Calculated properties

Calculations on Sc2Si9B36C (No. 8) with r2SCAN shifted to the HSE06 gap yield a refractive index (589 nm, 27° from c) of 3.58, a nb(589 nm) of 3.87 and a n (λ = 589 nm, E at 42° to a) of 3.97.
Calculations on NaPdCl4 (No. 14) with r2SCAN+rVV10 shifted to the HSE06 gap yield a n (λ = 589 nm, E at 5° to a) of 2.36, a refractive index at 589 nm for light polarized nearly perpendicular to the ab plane of 2.75 and a refractive index for 589 nm light polarised at an angle of 5° to the b-axis of 4.58.
With r2SCAN+rVV10 shifted to the HSE06 gap, we obtain for Cu2In2Te3S (No. 5) a n (λ = 589 nm, E at 45° to a) of 3.76, a nb(589 nm) of 3.88 and a refractive index (589 nm, 19° from c) of 3.93.
Calculations on α-Bi2O2(SeO3) (No. 39) with r2SCAN+rVV10 shifted to the HSE06 gap yield an index of refraction for a-polarized light (589 nm) of 2.22, a nb(589 nm) of 2.23 and a refractive index nc at 589 nm of 2.29.
Calculations on Pb2O3 (dilead trioxide) (No. 148) with r2SCAN shifted to the HSE06 gap yield a n(E ⊥ c) at 589 nm of 2.45 and a refractive index nc at 589 nm of 2.38.
With r2SCAN+U+rVV10 shifted to the HSE06 gap, we obtain for CsCo2PuCl8 (R32) a n(E ⊥ c) at 589 nm of 1.71 and a refractive index nc at 589 nm of 1.75.
Calculations on C7H15NaO7Te (P21) with r2SCAN+rVV10 shifted to the HSE06 gap yield a nb(589 nm) of 1.73, a refractive index (589 nm, 35° from c) of 1.75 and a n (λ = 589 nm, E at 30° to a) of 1.79.
With r2SCAN+rVV10 shifted to the HSE06 gap, we obtain for Zn2AuGaTe4 (No. 121) a n(E ⊥ c) at 589 nm of 3.67 and a refractive index nc at 589 nm of 3.58.
Calculations on Ga2SbS4 (No. 87) with r2SCAN+rVV10 shifted to the HSE06 gap yield a n(E ⊥ c) at 589 nm of 2.70 and a refractive index nc at 589 nm of 2.17.
Calculations on FeCr2Ti3(PO4)6 (No. 1) with r2SCAN+U shifted to the HSE06 gap yield a refractive index for 589 nm light polarised at an angle of 47° to the b-axis of 1.84, a n (λ = 589 nm, E nearly ⊥ bc) of 1.89 and a refractive index (589 nm, 18° from c) of 1.91.
Calculations on BiAuOS (No. 4) with r2SCAN shifted to the HSE06 gap with spin–orbit coupling yield a refractive index (589 nm, 49° from c) of 3.32, a nb(589 nm) of 3.56 and a n (λ = 589 nm, E at 41° to a) of 3.72.
With r2SCAN+rVV10 shifted to the HSE06 gap, we obtain for Rb3Sb2Br9 (No. 164) a n(E ⊥ c) at 589 nm of 2.45 and a refractive index nc at 589 nm of 2.48.
With r2SCAN+rVV10 shifted to the HSE06 gap, we obtain for KLuGeS4 (No. 4) a refractive index at 589 nm for light polarized nearly perpendicular to the ab plane of 2.23, a nb(589 nm) of 2.31 and a n (λ = 589 nm, E at 3° to a) of 2.37.
With r2SCAN+U shifted to the HSE06 gap, we obtain for Co2Mn3Fe(PO4)6 (P1) a refractive index (589 nm, 36° from c) of 2.03, a n (λ = 589 nm, E at 35° to a) of 2.11 and a principal refractive index at 589 nm approximately along b* of 2.17.
Calculations on TlY(SO4)2 (No. 12) with r2SCAN shifted to the HSE06 gap yield a n (λ = 589 nm, E at 7° to a) of 1.64, a nb(589 nm) of 1.64 and a refractive index at 589 nm for light polarized nearly perpendicular to the ab plane of 1.66.
Calculations on Tl2Sc2USe6 (No. 12) with r2SCAN+rVV10 shifted to the HSE06 gap yield a refractive index (589 nm, 7° from c) of 2.69, a n (λ = 589 nm, E at 14° to a) of 2.79 and a refractive index for 589 nm light polarised at an angle of 10° to the b-axis of 2.81.
With r2SCAN shifted to the HSE06 gap with spin–orbit coupling, we obtain for Cs2UO2Cl4 (cesium uranyl tetrachloride) (No. 12) a refractive index (589 nm, 45° from c) of 1.73, a n (λ = 589 nm, E at 33° to a) of 1.75 and a nb(589 nm) of 1.76. When it is measured, the refractive index is 1.695 (at 589 nm, greatest principal value).
Calculations on C11H17NO3 (No. 1) with r2SCAN+rVV10 shifted to the HSE06 gap yield a refractive index for 589 nm light polarised at an angle of 31° to the b-axis of 1.55, a n (λ = 589 nm, E at 20° to a) of 1.64 and a refractive index (589 nm, 27° from c) of 1.67.
Calculations on In2WO6 (Pnnm) with r2SCAN shifted to the HSE06 gap yield an index of refraction for a-polarized light (589 nm) of 2.09, a nb(589 nm) of 2.31 and a refractive index nc at 589 nm of 2.17.
With r2SCAN+rVV10 shifted to the HSE06 gap, we obtain for Cs2ThBr4F2 (C2/m) a refractive index (589 nm, 50° from c) of 1.68, a n (λ = 589 nm, E at 38° to a) of 1.79 and a nb(589 nm) of 1.79.
With r2SCAN shifted to the HSE06 gap, we obtain for AgPa2NbO8 (I-4) a n(E ⊥ c) at 589 nm of 2.36 and a refractive index nc at 589 nm of 2.38.
With r2SCAN shifted to the HSE06 gap, we obtain for K3Sc3SnS8 (No. 166) a n(E ⊥ c) at 589 nm of 2.52 and a refractive index nc at 589 nm of 2.28.
Calculations on C3H12Li2N6O7S (C2/c) with r2SCAN+rVV10 shifted to the HSE06 gap yield a refractive index at 589 nm for light polarized nearly perpendicular to the ab plane of 1.55, a nb(589 nm) of 1.57 and a n (λ = 589 nm, E at 9° to a) of 1.64.
Calculations on SrRhF5 (No. 14) with r2SCAN shifted to the HSE06 gap yield a refractive index (589 nm, 22° from c) of 1.66, a nb(589 nm) of 1.69 and a n (λ = 589 nm, E at 28° to a) of 1.73.
Calculations on Tl2PrPmS4 (P2/m) with r2SCAN+rVV10 shifted to the HSE06 gap yield a nb(589 nm) of 2.76, an index of refraction for a-polarized light (589 nm) of 2.76 and a n(589 nm, E ⊥ ab) of 2.79.
With r2SCAN shifted to the HSE06 gap, we obtain for ZnTaO3 (No. 2) a n(589 nm, E ⊥ ab) of 2.19, an index of refraction for a-polarized light (589 nm) of 2.41 and a nb(589 nm) of 2.59.
Calculations on C14H22Cu3O16S2 (No. 2) with r2SCAN+rVV10 shifted to the HSE06 gap yield a refractive index for 589 nm light polarised at an angle of 42° to the b-axis of 1.55, a refractive index (589 nm, 36° from c) of 1.72 and a n (λ = 589 nm, E at 36° to a) of 1.74.
With r2SCAN shifted to the HSE06 gap, we obtain for Zn2In2O5 (R3m) a n(E ⊥ c) at 589 nm of 2.09 and a refractive index nc at 589 nm of 2.06. Measurements on Zn2In2O5 (phase not stated) find a refractive index of 2.4 (film, approximate value).
Calculations on Ba2GaTiSe5 (No. 36) with r2SCAN+rVV10 shifted to the HSE06 gap yield an index of refraction for a-polarized light (589 nm) of 2.91, a nb(589 nm) of 2.65 and a refractive index nc at 589 nm of 2.62.
With r2SCAN+rVV10 shifted to the HSE06 gap, we obtain for Rb3Sc3ZrSe8 (No. 166) a n(E ⊥ c) at 589 nm of 3.00 and a refractive index nc at 589 nm of 2.48.
With r2SCAN shifted to the HSE06 gap, we obtain for Ac2CuUS6 (No. 12) a refractive index (589 nm, 10° from c) of 2.01, a principal refractive index at 589 nm approximately along b* of 2.65 and a n (λ = 589 nm, E nearly ⊥ bc) of 3.43.
With r2SCAN shifted to the HSE06 gap, we obtain for scheelite-type caesium pertechnetate (No. 88) a n(E ⊥ c) at 589 nm of 1.89 and a refractive index nc at 589 nm of 1.88.